First-principles data

When initially clean Ag(100) after adsorption of 12.0 F atoms per nm² (1.33 nm² cell) is calculated with r2SCAN+rVV10 (remark: a rebuilt layer, which a real surface needn't reach; from a provisional projection), the average ICOHP per intact Ag–Ag back bond before the surface is modified, for a lifted surface Ag that goes on to bind 5 added F is -0.77 eV and the avg. ICOHP, intact back bonds to Ag (modified surface, lifted surface Ag bonded to 5 added F) is -0.14 eV.